formula & symmetry & method & result \\
\hline
Am4FeOS6 & #186 & r²SCAN & magnitude of ms(Fe) with SOC 3.52 μ_B; magnitude of ms(Am) with SOC 5.30 μ_B; magnitude of ms(S) with SOC 0.16 μ_B; total ms (with SOC) 19.38 μB per formula unit \\
Pt4PdCoFe2 & #99 & r²SCAN & magnitude of ms(Fe) with SOC 3.28 μ_B; magnitude of ms(Co) with SOC 2.21 μ_B; magnitude of ms(Pd) with SOC 0.17 μ_B; magnitude of ms(Pt) with SOC 0.36 μ_B; total ms (with SOC) 9.96 μB per formula unit \\
TiTl2Cl5 & #47 & r2SCAN+U+rVV10 & magnitude of ms(Ti) with SOC 0.82 μ_B \\
TaCr2Ba4S9 & #150 & r²SCAN & magnitude of ms(Ta) with SOC 0.31 μ_B; total ms (with SOC) 5.01 μB per formula unit \\
UGdSr2O6 & #225 & r2SCAN+U & magnitude of ms(Gd) with SOC 6.77 μ_B; magnitude of ms(U) with SOC 0.82 μ_B; total ms (with SOC) 7.92 μB per formula unit \\
NpLi2Br6 & #163 & r2SCAN+rVV10 & magnitude of ms(Np) with SOC 2.82 μ_B \\
Re2CrSe4 & #1 & r²SCAN & magnitude of ms(Cr) with SOC 1.52 μ_B \\
NpPb2Ag2O6 & #12 & r2SCAN+U & magnitude of ms(Np) with SOC 0.81 μ_B; total ms (with SOC) 0.93 μB per formula unit \\
Fr2LiCeI6 & Fm-3m & r2SCAN+U & magnitude of ms(Ce) with SOC 1.02 μ_B; total ms (with SOC) 0.99 μB per formula unit \\
PuNiCuO6 & #102 & r2SCAN+U & magnitude of ms(Cu) with SOC 0.92 μ_B; magnitude of ms(Ni) with SOC 1.50 μ_B; magnitude of ms(Pu) with SOC 1.32 μ_B; magnitude of ms(O) with SOC 0.20 μ_B; total ms (with SOC) 1.00 μB per formula unit \\
RbWO(P2O7) & P21/c & r2SCAN+U & magnitude of ms(W) with SOC 0.34 μ_B; total ms (with SOC) 0.98 μB per formula unit \\
Tl2CrPu3O12 & C2/m & r2SCAN+U & magnitude of ms(Cr) with SOC 2.28 μ_B; magnitude of ms(O) with SOC 0.10 μ_B; total ms (with SOC) 7.81 μB per formula unit \\
SnCrZnS4 & #74 & r²SCAN & magnitude of ms(Cr) with SOC 2.82 μ_B; total ms (with SOC) 2.79 μB per formula unit \\
NpTlSbO6 & #74 & r²SCAN & magnitude of ms(Np) with SOC 0.94 μ_B \\
Mn3Ta2Ge & #194 & r²SCAN & magnitude of ms(Ta) with SOC 0.18 μ_B; magnitude of ms(Mn) with SOC 2.18 μ_B \\
MgNiIrAl & F-43m & r²SCAN & magnitude of ms(Ni) with SOC 0.35 μ_B \\
SnNiFeMn & #216 & r²SCAN & magnitude of ms(Mn) with SOC 3.54 μ_B; magnitude of ms(Ni) with SOC 0.43 μ_B; total ms (with SOC) 4.63 μB per formula unit \\
GaMnICl4 & #12 & r2SCAN+U+rVV10 & magnitude of ms(Mn) with SOC 4.43 μ_B \\
Au4MnMg3 & #123 & r²SCAN & magnitude of ms(Mn) with SOC 4.22 μ_B; total ms (with SOC) 4.38 μB per formula unit \\
Zn2IrMn & #225 & r²SCAN & magnitude of ms(Mn) with SOC 3.84 μ_B \\
Pt14MoV & #123 & r²SCAN & magnitude of ms(V) with SOC 1.44 μ_B \\
Sn2CuBa2F14 & #15 & r²SCAN & magnitude of ms(Cu) with SOC 0.74 μ_B; total ms (with SOC) 1.00 μB per formula unit \\
Ir2InO6 & #11 & r²SCAN & magnitude of ms(Ir) with SOC 0.16 μ_B \\
Pu2SrCs2O7 & #39 & r2SCAN+U & magnitude of ms(Pu) with SOC 2.47 μ_B \\
AuNi6Fe2 & #12 & r²SCAN & magnitude of ms(Fe) with SOC 3.16 μ_B; total ms (with SOC) 10.29 μB per formula unit \\
ZrNpCaO6 & #163 & r2SCAN+U & magnitude of ms(Np) with SOC 0.96 μ_B; total ms (with SOC) 0.94 μB per formula unit \\
SnMnHgCuSe4 & #82 & r2SCAN+rVV10 & magnitude of ms(Mn) with SOC 4.15 μ_B \\
CrAuTe2 & #166 & r2SCAN+rVV10 & magnitude of ms(Cr) with SOC 3.09 μ_B \\
OsRbF6 & #166 & r²SCAN & magnitude of ms(Os) with SOC 1.37 μ_B \\
Rh4Pt3SrO12 & #204 & r²SCAN & magnitude of ms(Pt) with SOC 0.18 μ_B; total ms (with SOC) 1.54 μB per formula unit \\
AmCl3·6H2O & #13 & r2SCAN+rVV10 & magnitude of ms(Am) with SOC 5.35 μ_B; total ms (with SOC) 5.84 μB per formula unit \\
InPtTi6 & #200 & r²SCAN & magnitude of ms(Ti) with SOC 0.30 μ_B \\